DFT-r2SCAN gives tetragonal YFeRuGe2 (I-4m2, no. 119) a number of electrons in occupied 4d states per Y atom of 2.1, an occupied Y 4d band centre relative to E$_F$ of -2.83 eV, a number of electrons in occupied 3d states per Fe atom of 6.6, an occupied Fe 3d band centre relative to E$_F$ of -3.19 eV, a number of electrons in occupied 4d states per Ru atom of 7.5 and an occupied Ru 4d band centre relative to E$_F$ of -2.58 eV.
r2SCAN+rVV10 gives PaHSeBr (R3m, No. 160) a NN Pa–H separation of 2.27 Å, a NN Pa–Se separation of 2.85 Å and a NN H–Br separation of 2.94 Å.